{"formula": "germanium dangling bond with two Ge neighbors and one O neighbor, near the interface between Ge(001) and Al2O3", "case": "0.9 Å into the Ge from interface 1, the upper (001) face of Ge against Al2O3, total charge 0, reaction: Ge-H → bare Ge + H in a nearby bond", "xc": "DFT-r2SCAN", "remark": "one path at one site in one model; the bonds that change differ from those named; only H's modes are counted; not checked against measurements", "vibrational zero-point term in the forward activation barrier for ¹H [eV]": -0.064, "ZPE correction to Ea,fwd with D in place of H [eV]": -0.045, "ZPE correction to the reverse activation energy (H) [eV]": -0.051, "ZPVE correction to the reverse reaction barrier with D [eV]": -0.036, "ZPE correction to ΔE_rxn with ordinary hydrogen (protium) [eV]": -0.013, "reaction-energy shift from zero-point motion for ²H [eV]": -0.009}
{"formula": "a Si dangling bond (backed by three Si) near the interface of HfO2 on Si(001)", "case": "0.7 Å into the Si from interface 2, the lower (001) face of Si against HfO2, total charge 0, reaction: Si• + H2S → Si-SH + H", "xc": "DFT-r2SCAN", "remark": "one path at one site in one model; a route with other bond changes is lower; the released atom ends up bonded, not free; the reactants have a lower arrangement; only H's modes are counted; not checked against measurements", "vibrational zero-point term in the forward activation barrier for ¹H [eV]": -0.093, "ZPE correction to Ea,fwd with D in place of H [eV]": -0.065, "ZPE correction to the reverse activation energy (H) [eV]": -0.073, "ZPVE correction to the reverse reaction barrier with D [eV]": -0.051, "ZPE correction to ΔE_rxn with ordinary hydrogen (protium) [eV]": -0.020, "reaction-energy shift from zero-point motion for ²H [eV]": -0.014}
{"formula": "SiO2 on Si0.75Ge0.25(110) with the in-plane lattice parameter of the Si0.75Ge0.25 fixed to that of Si", "case": "Si dangling bond (backed by three Si, a centre of the Pb family) near the interface, 0.7 Å into the Si0.75Ge0.25 from interface 2, total charge 0, reaction: Si-H → H in one of that atom's back bonds", "xc": "DFT-r2SCAN", "remark": "one path at one site in one model; the end is hardly a minimum; only H's modes are counted, with one too many at the saddle; the same calculation in HSE06 missed its lab check", "vibrational zero-point term in the forward activation barrier for ¹H [eV]": -0.018, "ZPE correction to Ea,fwd with D in place of H [eV]": -0.013, "ZPE correction to the reverse activation energy (H) [eV]": 0.002, "ZPVE correction to the reverse reaction barrier with D [eV]": 0.001, "ZPE correction to ΔE_rxn with ordinary hydrogen (protium) [eV]": -0.020, "reaction-energy shift from zero-point motion for ²H [eV]": -0.014}
{"formula": "•As(Ga2As) dangling bond near the Al2O3/GaAs(001) interface with As termination", "case": "1.6 Å into the GaAs from interface 2, the lower As-terminated (001) face of GaAs against Al2O3, total charge 0, reaction: among the atoms of As-H + HF, a step that breaks As-H, As-H, Ga-As and Al-F and forms As-As, As-H, Ga-H, Al-F, O-Al and Al-F", "xc": "DFT-r2SCAN", "remark": "one path at one site in one model; a more direct path may be much lower; an end point may not be fully relaxed; more than one step, with one saddle converged; the path dips below its start; only H's modes are counted, with one too many at the saddle; not checked against measurements", "vibrational zero-point term in the forward activation barrier for ¹H [eV]": -0.026, "ZPE correction to Ea,fwd with D in place of H [eV]": -0.018, "ZPE correction to the reverse activation energy (H) [eV]": -0.012, "ZPVE correction to the reverse reaction barrier with D [eV]": -0.009, "ZPE correction to ΔE_rxn with ordinary hydrogen (protium) [eV]": -0.013, "reaction-energy shift from zero-point motion for ²H [eV]": -0.010}